Computed values

SiO2 [P6322], under uniaxial strain of -3% in the [1-100] direction by SCAN (remark: doubtful: the cells may differ in a second way, such as a distortion that only some of them made, so their differences needn't come from the stated change) => electron effective mass 0.56 m_e [experiment: SiO2 (amorphous): electron mass 0.5 m_e (film, tunnelling effective mass, thermally grown thin oxide, Fowler-Nordheim tunnelling)]
C6H2Al2Cl2O4 [P-1] by r2SCAN+D3(BJ) (remark: doubtful: two programs disagree under rVV10) => electron effective mass 1.96 m_e
Br3F [Cmc21] by rev-vdW-DF2 => electron effective mass 0.57 m_e
ZnBi2O4 [C2/m] by PBEsol+D3(BJ) (remark: doubtful) => electron effective mass 0.59 m_e